Computed values

Q: What does r2SCAN give for Cu3O (space group P-31m) (at 3 GPa)?
A: The lowest optical phonon at the zone centre (negative if imaginary) is 111.2 cm⁻¹.

Task: estimate the MACE-MPA-0 (machine-learned potential) result for LuO$_4$Sr (space group Cm).
Answer: lowest optical phonon at the zone centre (negative if imaginary) 78.11 cm⁻¹

Q: What does PBEsol give for AlAs$_6$Ga$_2$In$_3$ (space group P-4m2)?
A: The lowest optical phonon at the zone centre (negative if imaginary) is 41.87 cm⁻¹, the mean lattice thermal conductivity at 300 K is 15.29 W/(m K), the lattice thermal conductivity across the c axis at 300 K is 17.09 W/(m K), the lattice thermal conductivity along the c axis at 300 K is 11.69 W/(m K) and the mean lattice thermal conductivity at 300 K with a single isotope of each element is 15.34 W/(m K).

Q: What does r2SCAN give for Cd$_3$Hg$_2$S$_2$Te$_3$ (space group Imm2) (same cell size and shape as Hg$_2$Zn$_3$S$_2$Te$_3$)?
A: The lowest optical phonon at the zone centre (negative if imaginary) is -29.05 cm⁻¹.

Q: What does LDA give for AlHPRb (space group P6$_3$mc) (-1.5% (0001) biaxial strain)?
A: The lowest optical phonon at the zone centre (negative if imaginary) is 66.70 cm⁻¹.

Q: What does PBEsol give for monoclinic SrCaY₂Au₄Zn₄ (space group C2/m, monoclinic)?
A: The lowest optical phonon at the zone centre (negative if imaginary) is 40.51 cm⁻¹.

Task: estimate the PBEsol result for S$_2$Se$_3$Zn$_5$ (space group Imm2) (-2.4% uniaxial deformation along [010]).
Answer: lowest optical phonon at the zone centre (negative if imaginary) 51.95 cm⁻¹, mean electronic relative permittivity 6.876 and long-wavelength refractive index (mean over directions) 2.622

Task: estimate the r2SCAN result for Al$_3$N$_2$P (space group Imm2) (+1.6% (001) biaxial strain).
Answer: lowest optical phonon at the zone centre (negative if imaginary) 205.0 cm⁻¹